crystal, case, method, remark, "electron-capture cross section of the -1 charge state at 300 K, direct multiphonon process [cm²]"
monoclinic hafnium dioxide, "interstitial Ru atom (Ruᵢ), net spin 1 μB at charge -1 and 0 μB at charge -2", r2SCAN + one-dimensional multiphonon theory with HSE06 coupling, "one charge is never the lowest (negative U); such values missed their lab check badly, and real capture can be far faster", 3.5e-18